r2SCAN+U predicts that trigonal Cl6 In1 K1 U1 (space group P-31c, No. 163) has a magnetisation μ0M of 0.074 T.
DFT-r2SCAN gives tetragonal Ga1 La1 Mg2 Si1 (space group I4mm, No. 107) a magnetisation μ0M of 0.031 T and a spin polarization of the density of states at the Fermi level of 1 %.
DFT-r2SCAN gives tetragonal Cr1 Mn2 Ni9 (space group P4/mmm, No. 123) a magnetisation μ0M of 1.27 T and a spin polarization of the density of states at the Fermi level of -5 %.
When Fe11 Mo1 Y1 (tetragonal, I4/mmm) is measured, the saturation magnetisation is 1.12 T. DFT-r2SCAN gives orthorhombic Fe11 Mo1 Y1 (space group Imm2, No. 44) a magnetisation μ0M of 1.74 T and a spin polarization of the density of states at the Fermi level of 7 %.
r2SCAN+rVV10 predicts that monoclinic As4 Ce2 Pu1 Sr1 (space group P2/m, No. 10) has a magnetisation μ0M of 0.22 T and a spin polarization of the density of states at the Fermi level of -14 %.
DFT-r2SCAN gives Pu2TeF3 (space group C2/m) a magnetisation μ0M of 1.10 T and a spin polarization of the density of states at the Fermi level of 100 %.
DFT-r2SCAN gives MgFe5 (space group F-43m) a magnetisation μ0M of 1.88 T and a spin polarization of the density of states at the Fermi level of -79 %.
DFT-r2SCAN gives monoclinic In1 Ni1 Pd4 (space group C2/m, No. 12) a magnetisation μ0M of 0.14 T and a spin polarization of the density of states at the Fermi level of -35 %.
DFT-r2SCAN predicts that tetragonal Al2 Co2 Ir1 Mn2 Rh1 (space group P-4m2, No. 115) has a magnetisation μ0M of 0.97 T and a spin polarization of the density of states at the Fermi level of 47 %.
r2SCAN+U gives CsFe3(SeO3)2F6 (space group P-3m1) a magnetisation μ0M of 0.21 T.
DFT-r2SCAN predicts that rhombohedral Co8 Mg3 Y1 (space group R3m, No. 160) has a magnetisation μ0M of 0.85 T and a spin polarization of the density of states at the Fermi level of -62 %.
DFT-r2SCAN gives KPdIrO6 (space group P312) a magnetisation μ0M of 0.17 T and a spin polarization of the density of states at the Fermi level of 100 %.